Computed values

Formula & Space group & Functional & Result \\
\hline
Ta$_{6}$NbGa & Pm-3 & r2SCAN & ħω_p 3.24 eV; Fermi velocity v$_{F}$ (rms) 3.26 ×10⁵ m/s; bulk resistivity × electron mean free path 16.4 ×10⁻¹⁶ Ω m² \\
MgInGe & P-62m & r2SCAN & ħω_p 5.20 eV; Fermi velocity v$_{F}$ (rms) 8.64 ×10⁵ m/s; bulk resistivity × electron mean free path 16.6 ×10⁻¹⁶ Ω m²; ħω_p,min 4.31 eV; ħω_p (max) 6.62 eV; ρλ product along the best axis 10.6 ×10⁻¹⁶ Ω m² \\